{"formula": "clean tungsten (110) surface", "case": "reaction Mo(C6H6)2 → C12H11Mo* + H* (by C-H scission) at a full inhibitor layer of aniline (bound by aniline → C6H6N* + ½ H2; 2.7 per nm²), less one molecule per cell,, lateral cell area: 1.48 nm²", "xc": "rev-vdW-DF2//r²SCAN+rVV10", "remark": "not checked against measurements; a spectator ligand has slipped on or left its metal; a structure isn't fully relaxed; other bonds change too", "ΔE_r for forming the adsorbed products from the non-interacting reactants [eV]": -2.32}
{"formula": "methylated amorphous SiO2 (a model of SiOCH), with 2.8 Si-CH3 and 1.4 OH per nm², carrying the product of Mo(CO)6 → Mo(CO)5* + CO", "case": "H2 adsorbed, in-plane cell area 1.45 nm², pressure of the gas 10 Pa", "xc": "transition-state theory on HSE06-D3(BJ)//r²SCAN+rVV10", "remark": "not checked against measurements; one patch of a glass that a learned potential made; the slab may have a lower form", "log10(θ) at adsorption-desorption equilibrium for the intact molecule, 250 °C, reactions ignored": -7.0}